We ran LAK on r2SCAN geometries on an O atom (bonded to 1 In, 1 Ga and 1 Zn; 2.81 Å from the defect) at interstitial H (charge -1; as H on metal; nearest metals In at 1.9 Å, In at 2.0 Å, Ga at 3.2 Å, Ga at 3.3 Å and Ga at 3.4 Å) in amorphous form of InGaZnO4 (remark: such values missed their lab check; a learned potential made the glass; usually not the lowest form at this charge; includes a lasting rearrangement of the glass) and found that its ¹⁷O quadrupole coupling constant (C_Q) is 4.54 MHz.